single interstitial Pd atom in a-Ta₅₀C₂₅N₂₅, optimized from starting points in the largest free-volume pockets, avg. over sites by r2SCAN meta-GGA (remark: a learned potential made the glass) → Bader partial charge of palladium at the transition state of the lowest-activation-energy hop -0.29 e, Pd Bader volume in the transition state for the lowest-barrier migration hop 17.2 Å3, on-site magnetic moment of palladium at the saddle point of the lowest-activation-energy hop 0 μB, closest-atom distance from Pd at the transition state of the lowest-barrier diffusion hop 2.17 Å